DFT results

## WMoS2Te2, 2D slab, isotropic in-plane strain of +3%
HSE06@PBE results
calculated band gap: 1.31 eV

## WMo2 (#69)
vdW-DF-cx results
density of states within about 0.2 eV of the Fermi level: 0.579 states/eV per atom
mean Fermi velocity: 7.309 10⁵ m/s

## GaGe (#119), same cell size and shape as SnGe
PBEsol results
density of states within about 0.2 eV of the Fermi level: 0.579 states/eV per atom

## CdZnS2 (P3m1), -1.2% uniaxial strain along [0001]
PBE results
volume: 22.8 Å³ per atom